Simulation summary

In-Ga-Zn oxide (amorphous, 4:1:1 metal atomic ratio), In atom (bonded to 5 O at 2.08 to 2.17 Å) (the lower in coupling of 2 such), defect-free, quenched sample 2
functional: LAK on r2SCAN geometries
remark: such values missed their lab check, which had only other elements; a learned potential made the glass; the sign means little, as η is near 1
¹¹⁵In NMR quadrupolar coupling parameter C_Q: 99 MHz

In-Ga-Zn oxide (amorphous, 1:1:2 metal atomic ratio), In atom (bonded to 4 O and 1 H; to 5 O without the defect; 2.05 Å from the defect) at an O vacancy holding two H (charge +2; as one H on metal and a hydroxyl; the missing O was bonded to 3 In and 1 Zn; nearest metals Zn at 1.9 Å, In at 2.0 Å, In at 2.3 Å, In at 2.9 Å and Zn at 3.7 Å)
functional: DFT-r2SCAN
remark: such values missed their lab check, which had only other elements; a learned potential made the glass
¹¹⁵In NMR quadrupolar coupling parameter C_Q: 226 MHz
η_Q: 0.49